With detailed balance with unit sticking on rev-vdW-DF2, we obtain for atomic F on Pt(111) (remark: this method missed its lab check on binding energies) a log10 of the desorption rate constant in s⁻¹ (200 °C) of -18.6, a log10 of the desorption rate constant in s⁻¹ (300 °C) of -12.9 and a log10 of the desorption rate constant in s⁻¹ (400 °C) of -8.9. Calculations on Pb on Zn's site in MgZn7Se8 [F-43m] (an ordered alloy, on the 4b site with 4 Se neighbours at a mean 2.47 Å) with DD-RSH-CAM (remark: spin-orbit coupling matters here, and is left out) yield a transition level above valence band (+2/+1) of 0.82 eV, a transition level below conduction band (+2/+1) of 2.38 eV, a transition level above valence band (+1/0) of 1.40 eV and a transition level below conduction band (+1/0) of 1.80 eV. Calculations on C substituting for La (C_La) in hexagonal La₂O₃ (spin state with total moment 0 μB for defect charge -1 and 1 μB for defect charge -2, metastable form of the defect at charge -1) with HISS (remark: it has rearranged away from the named sites; one charge is never the lowest (negative U); the same atoms are lower as another defect) yield a mass-weighted displacement ΔQ between the charge states (-1/-2) of 3.23 amu^½ Å and a largest displacement of an atom between the charge states (-1/-2) of 0.28 Å. Calculations on the ligand transfer F* + TiBr4 → Br* + TiFBr3, which hands Br to a top Zn atom (originally bonded to 4 F and 1 O) on (10-10) surface of fluorinated wurtzite-type ZnO, 11.9 F atoms/nm² (1.34 nm² supercell) with ωB97M-V//r2SCAN+rVV10 (remark: r2SCAN+rVV10 missed its lab check on barriers; a higher saddle may lie on the way; a lower path may exist; the barrier may be largely the molecule's release from another site; the surface is metastable, as it has a lower form) yield a transition-state energy (relative to the separated reactants) of -0.81 eV and a reverse barrier (from the adsorbed products) of 0.82 eV. With TASK, we obtain for an In vacancy in the interfacial region of pseudomorphic In₀.₅Ga₀.₅As on InP(001) (2.2 Å deep in In₀.₅Ga₀.₅As, measured from interface 1, 4-fold coordinated by As) (remark: one site in one model; one charge is only metastable; the defect moves or rebonds away from this site; the same calculation in HSE06 missed its lab check) a transition level above valence band of In0.5Ga0.5As (+3/+2) of -0.04 eV, a transition level above valence band of In0.5Ga0.5As (+3/+1) of -0.31 eV and a transition level above valence band of In0.5Ga0.5As (+2/+1) of -0.57 eV. With r2SCAN, we obtain for Zr at the symmetric [1-100] tilt grain boundary with (11-24) boundary plane in hcp Ru (solute concentration at the boundary of 1 atom/0.65 nm²) (remark: this method missed its lab check) a segregation energy from a substitutional site in bulk Ru (negative if bound) (most stable site) of -1.13 eV. With r2SCAN, we obtain for the C–Cl complex (C_Al–Cl_O) in corundum (Al₂O₃) (charge 0, C1 symmetry, local vibrational mode: the 2nd highest of 2, an asymmetric O-C-O stretch) (remark: its lab check passed, but had no case like this) a harmonic wavenumber of 964 cm-1, a harmonic wavenumber (¹³C in place of ¹²C at the defect's C) of 944 cm-1 and a harmonic wavenumber (¹⁸O in place of ¹⁶O at an O 1.41 Å from the defect's C) of 954 cm-1. Calculations on a Zn atom (bonded to 4 O; 3.73 Å from the defect) at an O vacancy holding one H (charge -1; as H on metal; the missing O was bonded to 2 Ga and 1 Zn; nearest metals Ga at 1.5 Å, Ga at 1.7 Å, Zn at 2.3 Å, Ga at 3.2 Å and Ga at 3.3 Å) in amorphous indium gallium zinc oxide with an atomic ratio of In:Ga:Zn = 1:3:2 with r2SCAN (remark: not checked against measurements; a learned potential made the glass; metals trap two of the electrons, and in HSE06 such forms are almost never as stable as charge +1; without the cell's charged background, about 0.2 eV higher per unit of positive charge; with the core hole its sign may differ) yield an initial-state Zn 1s binding-energy shift (relative to its element's mean in the defect-free film) of -0.38 eV and an initial-state Zn 1s binding-energy shift (relative to the same atom without the defect) of 0.06 eV. Calculations on the Ti–N hydrolysis step in wet etching of surface-oxidized titanium nitride by pure water (TiF₃-NH₂ cluster) (pure-water hydrolysis, 3 explicit water molecules added) with r2SCAN-D4/SMD//B3LYP-D4 (remark: this method missed its lab check; the change with temperature is unreliable; the metal has fewer neighbors than in many solids, so may react far more easily than its film; the metal may hold too few waters; ωB97M-V's barriers on metals are below measured ones) yield a log10 of the Eyring rate per bond in s⁻¹ (80 °C, in pure water) of 5.9 and a log10 of the Eyring rate per bond in s⁻¹ (160 °C, in pure water) of 7.1. Calculations on SiH3Cl adsorbed on Ni/Si-terminated NiSi(111) precovered with 1.9 Me-amd per nm² (1.54 nm² cell, Me-amd: N,N'-dimethylacetamidinate) with r2SCAN+rVV10//rev-vdW-DF2 (remark: the same calculation in rev-vdW-DF2 missed its lab check on clean surfaces; an adsorbed state may be short-lived; the search may have missed a lower arrangement of the layer; the clean surface's cell may differ in width) yield a change in adsorption energy from the clean surface (positive if weaker) of -0.08 eV. With harmonic transition-state theory on rev-vdW-DF2, we obtain for the reaction Rh(EtCp)(cod)* → Rh(EtCp)* + cod* on Rh(111) precovered with 7.6 O per nm² (1.57 nm² cell, cod: 1,5-cyclooctadiene) (remark: this method missed its lab check on clean surfaces' barriers; includes a transfer of charge that depends on the cell, and is probably overstated; the layer has a lower arrangement that the search missed; the search may have missed a lower arrangement of the layer; the path may rise further; only an estimate, as no saddle converged; may be too fast, as any rise to the separated fragments isn't counted) a log10 of the forward rate constant in s⁻¹ (200 °C) of -0.9, a log10 of the forward rate constant in s⁻¹ (300 °C) of 1.6 and a log10 of the forward rate constant in s⁻¹ (400 °C) of 3.3. Calculations on interstitial Ni (Niᵢ) in zircon-type ZrSiO₄ with HSE06 (remark: a lower state may be missing; the carriers may be the host's own; a charge may not be stable; this method missed its lab check) yield a lowest stable charge of -2 e. Calculations on a Zn atom (neighbours O at 1.98, 1.98, 2.03 and 2.05 Å; nearest metal Zn at 3.04 Å; 2.46 Å from the defect) at an O vacancy (charge +2; the missing O was bonded to 3 In and 2 Zn; nearest metals In at 2.3 Å, Zn at 2.5 Å, In at 2.5 Å, Zn at 2.5 Å and In at 2.6 Å) in amorphous indium gallium zinc oxide with an atomic ratio of In:Ga:Zn = 4:1:1 with r2SCAN (remark: such values missed their lab check; a learned potential made the glass; includes a lasting rearrangement of the glass) yield a quadrupole coupling C_Q of ⁶⁷Zn of 17.2 MHz and a field-gradient asymmetry η of 0.65. With HSE06 ΔSCF on r2SCAN+rVV10 geometries, we obtain for a Ta atom (in Cl4Ta; bonded to 4 Cl, and to O of the surface) of the adsorbed product of the step O-H* + TaCl5 → O-TaCl4* + HCl on amorphous Ta₂O₅ bearing 4.7 OH groups per square nanometer (adsorbate coverage of 0.79 per nm²) (remark: not checked against measurements; one small patch, and a learned potential made the glass; the surface is metastable, as it has a lower form; the product may have lower forms; less sure for a transition metal in a compound) a core-level Ta 4f7/2 binding-energy shift (relative to Ta bonded to 5 Cl in gaseous TaCl5) of -2.42 eV. With HSE06 on r2SCAN geometries, we obtain for an O atom (bonded to 2 Ga and 1 Zn; 2.69 Å from the defect) at an O vacancy holding two H (charge 0; as two H on metals; the missing O was bonded to 2 Ga and 1 Zn; nearest metals Ga at 1.7 Å, Ga at 1.9 Å, Zn at 2.0 Å, Ga at 3.0 Å and Ga at 3.2 Å) in amorphous Ga-Zn oxide (Ga:Zn = 5:1) (remark: such values missed their lab check; a learned potential made the glass) a quadrupole coupling C_Q of ¹⁷O of 5.63 MHz. Calculations on an O atom (neighbours Ga at 1.85 Å (which has 4 O), Ga at 1.87 Å (4 O), Zn at 1.89 Å (4 O); 3.71 Å from the defect) at an O vacancy (charge 0; the missing O was bonded to 2 Ga and 1 Zn; nearest metals Zn at 1.5 Å, Ga at 1.8 Å, Ga at 2.1 Å, Zn at 3.1 Å and Zn at 3.3 Å) in amorphous indium gallium zinc oxide with an atomic ratio of In:Ga:Zn = 1:1:2 (spectrum broadened by 1 eV, photon energies calibrated using the experimental ZnO peak) with r2SCAN with a full core hole (remark: not checked against measurements; a learned potential made the glass; includes a lasting rearrangement of the glass) yield a peak cross-section of the O K-edge absorption (1st of 3 peaks) of 1.23 Mb, a peak cross-section of the O K-edge absorption (2nd of 3 peaks) of 0.46 Mb and a peak cross-section of the O K-edge absorption (3rd of 3 peaks) of 0.45 Mb. With ωB97X-D3(BJ), we obtain for gaseous ScH2Cl a dipole moment of 0.85 D. Calculations on the Mg–Ta complex (Mg_Hf–Ta_Hf) in monoclinic HfO₂ (charge -1, atom: Mg with 7 O at 2.04 to 2.47 Å, part of the defect) with PBEsol ΔSCF on r2SCAN geometries (remark: such values missed their lab check, which had only other elements; the frozen core may make Mg's shifts 10 to 20% too large) yield a core-level Mg 2p binding-energy shift (relative to Mg on Hf's site at charge -2) of 0.32 eV. With rev-vdW-DF2, we obtain for the band of the antisymmetric C-H stretch of CH3 bonded to three Mo (one mode per cell) at the reacting site after the step AlMe2(OiPr) → AlMe(OiPr)* + Me* on bare Mo(110) (1.1 nm² cell) (remark: the product may have lower forms) a mean length of the stretching bonds of 1.131 Å. Calculations on a Zn atom (neighbours O at 1.88, 1.90 and 1.92 Å; nearest metal Ga at 3.08 Å; 2.07 Å from the defect) at an O vacancy with one H 2.1 Å away (charge 0; as H on metal; the missing O was bonded to 1 Ga and 3 Zn; the metals nearest to the vacant site are Ga at 1.7 Å, Zn at 2.1 Å, Zn at 2.4 Å, Zn at 2.4 Å and Zn at 3.3 Å) in a-Ga-Zn-O (cation ratio Ga:Zn = 1:2) with r2SCAN (remark: a learned potential made the glass; it may ionize in a larger cell; this form is never the stable one in HSE06) yield a net s spin on the atom (in its PAW sphere) of 0.002 electrons, a net p spin on the atom (in its PAW sphere) of 0.004 electrons and a net d spin on the atom (in its PAW sphere) of 0.011 electrons. Calculations on an ordered monolayer of the phosphonic acid C11H23O3P (R-PO(OH)2 → RPO3H* + ½ H2, R = undec-10-enyl) on pristine NiAl(110) (areal density 3.46 nm⁻², 2-molecule supercell) with BEEF-vdW on rev-vdW-DF2 geometries (remark: this kind of calculation missed its lab check; such changes were mostly too negative) yield a change in work function on coating of -1.36 eV. Calculations on one Sc atom on free-standing monolayer 1H-MoTe2 with one Mo vacancy (where it lands) with r2SCAN+rVV10 (remark: this method missed its lab check) yield a distance from the sheet's mid-plane of 3.07 Å. With G0W0@ωB97X-D3(BJ)//ωB97X-D3(BJ), we obtain for gaseous SiF2(SH) (name: difluoro(sulfanyl)silicon) (remark: not checked against measurements) a binding energy of occupied level 1 (counted from the highest, with levels of like energy grouped) of 9.5 eV, a binding energy of occupied level 2 (counted from the highest, with levels of like energy grouped) of 10.9 eV, a binding energy of occupied level 3 (counted from the highest, with levels of like energy grouped) of 11.1 eV, a binding energy of occupied level 4 (counted from the highest, with levels of like energy grouped) of 13.1 eV, a binding energy of occupied level 5 (counted from the highest, with levels of like energy grouped) of 13.7 eV and a binding energy of occupied level 6 (counted from the highest, with levels of like energy grouped) of 14.9 eV. With PBE0-D3(BJ) on r2SCAN+rVV10 geometries, we obtain for the reaction Si-Si + HBr → Si-Br + H-Si of one molecule with one Si-Si bond in amorphous Si₄₀C₄₄H₆₀ (SiC:H, [H] = 42 at.%) (via the lowest-energy TS located among the bonds studied) (remark: barely checked against measurements; the glass is a bond-switching model; probably about 0.2 eV too low, to judge by coupled cluster on molecules) an activation barrier (from the molecule's lowest state beside the bond) of 1.03 eV. With PBEsol + harmonic transition-state theory on rescaled r2SCAN geometries and vibrations, we obtain for B hopping between interstitial positions in AlTa₂C [P6₃/mmc] (B on the C site with that atom kicked out in the ground state, along the fastest diffusion direction, in the (001) plane) (remark: not checked against measurements; the lowest interstitial has a host atom off its site, which may take a high barrier to reach; in the undisturbed crystal it would dissolve less, bind to vacancies more strongly and perhaps move faster; most of the impurity would be trapped at vacancies, so a measured diffusivity would be lower; reaching this path from the most stable site may cost more) a log10 of the diffusivity in m²/s (100 °C) of -21.2, a log10 of the diffusivity in m²/s (400 °C) of -14.7, a log10 of the diffusivity in m²/s (800 °C) of -11.7, an activation energy of diffusion (Arrhenius slope at 400 °C) of 1.08 eV and a log10 of the diffusion prefactor D0 in m²/s (400 °C) of -6.7. Calculations on tetragonal (P42/nmc) Hf₀.₂₅Zr₀.₇₅O₂:Sr with Sr at a cation-site fraction of 6.25% and compensating V_O at an O-site fraction of 3.12% (unstressed, disorder represented by a single Zr₂₃Hf₇Sr₂O₆₂ quasirandom cell) with PBEsol (remark: not checked against measurements; the tetragonal cell is distorted, and is tetragonal only on average; nearer to cubic than to tetragonal) yield a mean optical permittivity of 5.34. With HSE06 on r2SCAN geometries, we obtain for As on the Si sublattice at the C-terminated core of the Frank partial dislocation of vacancy character in SiC [P6₃mc] (4H polytype, b = 1/4[0001], ξ along ⟨11-20⟩, faulted (0001) plane, lowest-energy core among those searched, 12.3 Å line length per defect) (remark: the same calculation in r2SCAN missed its lab check in Si) a binding energy to the dislocation (positive if they attract, Fermi level 0.74 eV above the valence band) of 0.27 eV and a binding energy to the dislocation (positive if they attract, Fermi level 2.27 eV above the valence band) of 0.70 eV. With rev-vdW-DF2//r2SCAN+rVV10, we obtain for the reaction Ga (adatom) + Si (top layer) → Ga (top layer) + Si (adatom) (an adatom's exchange into the top layer) on clean Si(001)-2×1 with −1.5% in-plane biaxial strain (2.29 nm² supercell) (remark: not checked against measurements) a reaction energy of 0.69 eV. Calculations on the Ca–Zr complex (Ca_Ga–Zr_Ga) in beta-Ga₂O₃ (charge +1, spin 1/2, on the Ga site with 6 O at a mean 2.00 Å and the Ga site with 6 O at a mean 2.00 Å, about C1 symmetry, nucleus: O with 3 Ga at 1.86 to 1.95 Å, 2.74 Å from the atom with the most spin) with HSE06 yield an isotropic ¹⁷O hyperfine coupling a of -8.91 MHz, an axial ¹⁷O hyperfine coupling b (A∥ = a + 2b) of -7.95 MHz, a quadrupole coupling eQVzz/h of ¹⁷O of 6.73 MHz, a field-gradient asymmetry η of 0.14, a net spin on the atom (in its Voronoi cell) of 0.043 electrons and a net s spin on the atom (in its PAW sphere) of 0.001 electrons. Calculations on a shorted capacitor of polar (Pca21) Hf0.5Zr0.5O2 (001) between Ti-ended TiN(111) electrodes (8 cation planes thick, ordered alloy, rock-salt TiN strained to fit the film, abrupt single-domain model, polarization counted from cubic fluorite, with 1/2 O added and 1/2 H added for each outermost cation at its top interface, polarized toward the top interface) with r2SCAN+rVV10 (remark: not checked against measurements; the reference film became distorted at an interface) yield a shift of the top interface's electron barrier from the stoichiometric interface's of 0.62 eV. With harmonic transition-state theory on r2SCAN+rVV10//rev-vdW-DF2, we obtain for the reaction CHC(C)N* → CHCC* + N* on Co/Si-terminated CoSi2(110) (remark: the same calculation in rev-vdW-DF2 missed its lab check on barriers) a log10 of the forward rate constant in s⁻¹ (200 °C) of -0.6, a log10 of the forward rate constant in s⁻¹ (300 °C) of 1.9, a log10 of the forward rate constant in s⁻¹ (400 °C) of 3.7 and a log10 of the backward rate constant in s⁻¹ (300 °C, per site at unit coverages) of 7.0. Calculations on the etch step (*O)3Si(OH) + HF(g) + H2O(g) → (*O)2SiF(OH) + *OH + H2O(g) (HF breaking the Si-O back bond, with H2O as the proton's relay) on a-SiO₂ surface, OH coverage 4.1 nm⁻² (Si site with initial Si–O bond lengths of 1.60, 1.63, 1.64 and 1.64 Å, cell area 1.45 nm²) with r2SCAN+rVV10 (remark: this method missed its lab check on barriers; a higher saddle may lie on the way; one patch of a glass that a learned potential made; one site of one small amorphous model; the surface is metastable, as it has a lower form) yield an activation barrier (from the adsorbed state) of 1.05 eV, a transition-state energy (relative to the separated reactants) of -0.40 eV and a reverse barrier (from the adsorbed products) of 0.33 eV.